Computed values

We ran r²SCAN on Zr diffusion along the Σ11 (113)[1-10] symmetric tilt grain boundary in fcc Al (remark: this method missed its lab check) and found that its migration barrier of the pair of substitutional Zr and a vacancy on Al sites (along [1-10]) is 0.91 eV and its migration barrier of the pair of substitutional Zr and a vacancy on Al sites (along [33-2]) is 1.39 eV.